{"formula": "bare RuAl (110) substrate", "case": "surface Ru atom (bonded to 6 Al and 4 Ru, and to 3 C of the adsorbate; 0.1 Å above the adsorbate-free surface's top heavy atom) beside reacted hexafluorobutadiene (split into 3 × F (on Al and Ru) and C4F3 (on Al and Ru)), areal coverage of 1.00 per square nanometer", "xc": "r2SCAN+rVV10", "remark": "other products may be lower", "minimum bond distance r_min(Ru–Al) [angstrom]": 2.50, "d_max(Ru–Al) [angstrom]": 2.72, "shortest Ru-Ru bond distance [angstrom]": 2.95, "maximum Ru–Ru bond length [angstrom]": 3.09, "shortest surface–adsorbate Ru–C distance [angstrom]": 2.12, "distance from Ru to its farthest bonded C neighbour in the adsorbate [angstrom]": 2.16}